DFT results

SrCaMnTiO6 [Pma2]
functional: HSE06, on the structure from r2SCAN+U, of the electrons alone, at long wavelengths
birefringence: 0.074
refractive index: 2.445

Y4Zr3O12 [P-1]
functional: r2SCAN0, of the electrons alone, at long wavelengths
birefringence: 0.046
refractive index: 1.949